Simulation summary

| compound | space group | case | method | result |
|---|---|---|---|---|
| K3MnCl5 | #140 | spins ferromagnetic | LDA | largest spin moment on one atom 4.168 μB |
| Sc2NiAl3 | #166 | - | GGA-PBEsol | elastic constant C33 214.1 GPa; elastic constant C44 68.41 GPa; Poisson's ratio (Hill average) 0.224; longitudinal speed of sound in a polycrystal 7.218 km/s; transverse speed of sound in a polycrystal 4.303 km/s; elastic Debye temperature 558.4 K |
| NaLi2Rh3O6 | #148 | - | HSE06 | density 6.021 g/cm³; mean distance to the nearest neighbour 2.095 Å; lattice constant a 5.218 Å; lattice constant c 15.49 Å; mean distance from the O site to its 6 nearest neighbours 2.173 Å |
| Mg4RhPd2Ag | R-3m | +1% biaxial strain in the (0001) plane | r²SCAN | lattice constant a 4.524 Å; lattice constant c 21.82 Å; density 6.707 g/cm³; mean distance to the nearest neighbour 2.677 Å; shortest distance from Ag to its first shell of neighbours 2.797 Å; longest distance from Ag to its first shell of neighbours 3.163 Å |
| Co4ZnIn3 | #123 | - | r²SCAN | lattice constant a 3.038 Å; lattice constant c 12.01 Å; density 9.667 g/cm³; mean distance to the nearest neighbour 2.601 Å |
| Pb4SnSTe4 | #166 | - | r²SCAN | formation energy -0.48 eV/atom |
| Rb3Cs3Cd6AsP5 | P31m | -0.75% uniaxial strain along [1-100] | revPBE0 | calculated smallest direct gap 1.524 eV |
| Ge2S3H2 | R-3 | -0.75% biaxial strain in the (0001) plane | rev-vdW-DF2 | energy relative to the unstrained cell 0.242 meV/atom; mean in-plane stress, positive in tension -0.150 GPa |